First-principles data

formula & case & method & remark & thermochemical threshold at 0 K [eV] \\
\hline
gas-phase dissociative ionization e⁻ + Hdmap → CH2NMe2 + CH3CHOH⁺ + 2 e⁻ & parent molecule: 1-dimethylamino-2-propanol & B2GP-PLYP-D3(BJ)//ωB97X-D3(BJ) & this method's mean absolute error is over its lab check's limit & 9.94 \\